Simulation summary

r2SCAN+rVV10 gives a single layer of MoS2 in which 11.5 S per nm² have been exchanged for Cl (cell area 1.40 nm²) a highest occupied level of the slab (relative to vacuum) of -4.64 eV and a lowest unoccupied level of the slab (relative to vacuum) of -3.86 eV.
r2SCAN+rVV10 gives the reaction MeOH → OMe* + H* (dissociative adsorption) on bare β-Si3N4(0001) (1.50 nm² cell) a highest occupied level of the slab (before the step, relative to vacuum) of -6.21 eV, a lowest unoccupied level of the slab (before the step, relative to vacuum) of -3.34 eV and a change in the cell's outward dipole (with the products adsorbed, from the surface before the step) of 0.22 e Å.
r2SCAN+rVV10 predicts that initially bare Si(100), with buckled dimers (p(2×2)), after adsorbing 10.2 Cl per nm² (1.18 nm² cell) (remark: a rebuilt layer, which a real surface needn't reach; this method missed its lab check on level shifts) has a highest occupied level of the slab (relative to vacuum) of -6.36 eV and a lowest unoccupied level of the slab (relative to vacuum) of -4.75 eV.
r2SCAN+rVV10 predicts that the etch step (*O)Si(CH3)3 + HF(g) → *OH + SiF(CH3)3(g) (HF breaking the last Si-O back bond) on (101) surface of α-cristobalite SiO2 with a single-silanol density of 4.9 nm⁻² (in-plane cell area of 1.63 nm²) has a highest occupied level of the slab (after the step, with any gaseous product gone, relative to vacuum) of -8.31 eV, a lowest unoccupied level of the slab (after the step, with any gaseous product gone, relative to vacuum) of -1.60 eV and a change in the cell's outward dipole (after the step, with any gaseous product gone, from the surface before the step) of -0.22 e Å.
r2SCAN+rVV10 predicts that initially bare Ge(100), with buckled dimers (p(2×2)), after adsorbing 9.4 Br per nm² (1.28 nm² cell) (remark: a rebuilt layer, which a real surface needn't reach; this method missed its lab check on level shifts) has a highest occupied level of the slab (relative to vacuum) of -6.29 eV and a lowest unoccupied level of the slab (relative to vacuum) of -5.24 eV.
r2SCAN+rVV10 predicts that the etch step (*NH)2(*O)Si(OH) + HF(g) → (*NH)(*O)SiF(OH) + *NH2 (HF breaking the Si-N back bond) on amorphous Si2N2O with NH2, OH and NH surface densities of 1.7, 3.4 and 3.4 nm⁻², respectively (Si site with initial bond lengths Si-O 1.62, 1.66 Å and Si-N 1.70, 1.73 Å, breaking the 1.73 Å bond, 1.18 nm² cell) (remark: one patch of a glass that a learned potential made; one site of one small amorphous model; the surface is metastable, as it has a lower form) has a highest occupied level of the slab (before the step, relative to vacuum) of -5.58 eV, a lowest unoccupied level of the slab (before the step, relative to vacuum) of -1.14 eV, a change in the cell's outward dipole (at the transition state, from the surface before the step) of -0.31 e Å and a Hirshfeld charge of the reacting N atom (at the transition state) of -0.21 e.
HSE06//r2SCAN+rVV10 gives bare 2×1-reconstructed diamond(100), dimers symmetric, following hydrogen adsorption to 19.8 × 10¹⁴ cm⁻² (cell area 1.01 nm²) (remark: a rebuilt layer, which a real surface needn't reach; r2SCAN+rVV10 missed its lab check on level shifts; r2SCAN+rVV10's magnetism here may be an artefact) a highest occupied level of the slab (relative to vacuum) of -4.76 eV and a lowest unoccupied level of the slab (relative to vacuum) of -0.52 eV.
HSE06//r2SCAN+rVV10 predicts that the aminated (001) face of monoclinic-phase HfO2 carrying 3.8 bridge-bonded NH2 and 3.8 bridge-bonded OH per square nanometer, after adsorbing 3.8 molecules of HCl per square nanometer (cell area 1.05 nm²) (remark: a rebuilt layer, which a real surface needn't reach; the starting surface has a lower form) has a highest occupied level of the slab (relative to vacuum) of -6.53 eV and a lowest unoccupied level of the slab (relative to vacuum) of -1.34 eV.
r2SCAN+rVV10 gives the etch step (*Ge)(*Si)GeCl2 + Cl2(g) → (*Ge)GeCl3 + *SiCl (Cl2 breaking the Ge-Si back bond; once the site has reacted with 1 Cl2) on Si0.5Ge0.5(100)-(2×1), with one Cl on each dimer atom (at the Ge that starts bonded to Cl at 2.18, Cl at 2.27, Si at 2.44 and Ge at 2.52 Å, whose 2.44 Å bond breaks, 1.22 nm² cell) (remark: includes the strain of a crowded layer; its k-points omit Γ, so the gap may be too wide; one random arrangement of the alloy) a highest occupied level of the slab (before the step, relative to vacuum) of -6.28 eV, a lowest unoccupied level of the slab (before the step, relative to vacuum) of -4.85 eV, a highest occupied level of the slab (after the step, with any gaseous product gone, relative to vacuum) of -6.55 eV and a lowest unoccupied level of the slab (after the step, with any gaseous product gone, relative to vacuum) of -5.02 eV.
r2SCAN+rVV10 predicts that OH-covered bixbyite-type In2O3(111) with 3.4 nm⁻² bridge-bonded OH, after one-for-one F-for-OH exchange of 2.3 OH nm⁻² (cell area 1.78 nm²) has a highest occupied level of the slab (relative to vacuum) of -6.78 eV and a lowest unoccupied level of the slab (relative to vacuum) of -5.00 eV.
r2SCAN+rVV10 gives an inhibitor layer of butylphosphonic acid (bound by BuPO3H2 + OH* → PC4H10O3* + H2O) on hydroxylated monoclinic ZrO2(-111), with 4.5 bridging OH per nm² (1.33 nm² cell, 0.8 molecules per nm²) a highest occupied level of the slab (relative to vacuum) of -6.39 eV and a lowest unoccupied level of the slab (relative to vacuum) of -1.97 eV.
r2SCAN+rVV10 gives 4H-SiC(0001), with one OH on each top Si atom (0.98 nm² cell) (remark: on the hexagonally stacked one of this polytype's two terraces) a highest occupied level of the slab (relative to vacuum) of -5.78 eV and a lowest unoccupied level of the slab (relative to vacuum) of -3.00 eV.